Computed values

formula  space group  system  theory  remark  result
alpha-tellurium dioxide  P4_12_12, no. 92  substitutional silicon impurity at the tellurium site, chemical potentials referenced to the elemental phases  HSE06  not checked against measurements  energy of defect formation with the Fermi level at the gap centre -4.20 eV; q minimizing the formation energy E_f(q) at EF = Eg/2 above the VBM 0.00 e; defect formation energy at the valence band maximum (q = 0) -4.20 eV; defect formation energy at the valence band maximum (q = -2) 2.11 eV
Si (silicon)  Fd-3m, no. 227  periodically ordered alloy containing 1 Sn_Si per 8 Si lattice sites, Si7Sn (P-43m), uncharged cell, stretched in the [111] direction with all other strains free to relax  RPBE  not checked against measurements; earlier instabilities weren't tested  ideal tensile strength (ITS, first local maximum in true stress) 15.3 GPa; critical engineering strain εc at peak tensile stress 17.5 %; ideal tensile strength change (σ_alloy − σ_host)/σ_host -16.4 %
gas-phase dipolar dissociation e⁻ + IrCl → Ir⁺ + Cl⁻ + e⁻  -  -  PBE0-D3(BJ)//ωB97X-D3(BJ)  not checked against measurements; a ground state's spin is unsure  thermochemical reaction threshold ΔE(0 K) 8.83 eV
reaction Ru(Me-amd)2(CO)2(g) + 1/8 chd(g) → Ru(s) + 2 CH3NC(CH3)NCH2(g) + 2 CO(g) + 3/4 CH4(g)  -  Me-amd: N,N'-dimethylacetamidinate, chd: 1,3-cyclohexadiene  optB88-vdW//rev-vdW-DF2  this method missed its lab check, putting depositions too far uphill  reaction energy (electronic) 3.83 eV; ΔG at 200 °C with each gas at 1 bar 0.91 eV; ΔG at 300 °C with each gas at 1 bar 0.38 eV; ΔG at 400 °C with each gas at 1 bar -0.16 eV
AlN(10-10), with one OH on each top Al and one H on each top N, after adsorbing 8.6 HF per nm²  -  0.93 nm² supercell  HSE06//r2SCAN+rVV10  a rebuilt layer, which a real surface needn't reach; the starting surface has a lower form  valence band maximum of the slab's upper half relative to vacuum -5.73 eV; E_LUMO − E_vac for the upper half of the slab -0.73 eV
the reaction SiBrN(CH3)2* → SiN(CH3)2* + Br* on Si-terminated tetragonal WSi2(112)  -  -  harmonic transition-state theory on r2SCAN+rVV10//rev-vdW-DF2  the same calculation in rev-vdW-DF2 missed its lab check on barriers  log10(kf/s⁻¹) at 200 °C 9.0; log10(kf/s⁻¹) at 300 °C 9.6; log10(kf/s⁻¹) at 400 °C 10.1; log10 kb (s⁻¹ per site, unit coverages) at 300 °C 8.0
w-Al0.75Sc0.25N:Y with Y at 8.33% of cation sites  -  (0001) film, equibiaxial strain -3%, one SQS realization (Al32Sc12Y4N48), single polarization domain  r2SCAN  not checked against measurements  e33 1.54 C m⁻²; e31 -0.79 C m⁻²; e15 -0.53 C m⁻²; piezoelectric modulus e31,f of a laterally clamped film -1.50 C m⁻²
a-InGaZnO4 cooled at a rate of 3 × 10¹² K/s  -  Zn atom (bonded to 4 O at 1.89 to 2.09 Å), quenched structure 2, no defects  HSE06 on r2SCAN geometries  such values missed their lab check; a learned potential made the glass  zinc-67 quadrupolar coupling C_Q 21.9 MHz
ZrO2 in the antipolar Pbca structure with a cation-site Ge doping level of 6.25%  -  lattice-matched to the polar phase's (111) plane under 0% biaxial strain, own minimum-energy orientation, cation disorder from a single Zr30Ge2O64 SQS  r2SCAN  not checked against measurements  shortest cell edge in the pseudocubic setting 5.046 angstrom; middle pseudocubic lattice parameter 5.099 angstrom; longest edge of the pseudocubic cell 5.261 angstrom
gaseous Rh(CO)(PMe3)  -  name: carbonyl(trimethylphosphine)rhodium  ωB97M-V//ωB97X-D3(BJ)  -  E(cation//cation) − E(cation//neutral) -0.67 eV; anion energy change on optimisation from the neutral molecule's geometry -0.32 eV
CH3CCH adsorbed on the Hf/N termination of HfN(100)  -  -  rev-vdW-DF2  the program warned about an electronic state  minimum adsorbate–surface C–Hf distance 2.27 angstrom; r(C–H) within the adsorbate 1.11 angstrom; longest carbon-carbon bond length in the adsorbate 1.51 angstrom
amorphous Ga2O3  -  O atom (bonded to 3 Ga; 3.30 Å from the defect) at interstitial H (charge +1; as a hydroxyl; nearest metals Ga at 2.5 Å, Ga at 2.7 Å, Ga at 2.8 Å, Ga at 2.8 Å and Ga at 2.8 Å)  r2SCAN  such values missed their lab check; a learned potential made the glass  ¹⁷O quadrupole coupling C_Q (eQV_zz/h) 4.04 MHz; asymmetry parameter η of the electric field gradient tensor 0.68